Within CCSD(T)//ωB97X-D3(BJ), gaseous Co(NO) (name: nitrosylcobalt) (remark: not checked against measurements; a ground state's spin is unsure; lacks the spin-orbit correction) is found to have a vertical electron affinity (VEA) of 1.31 eV.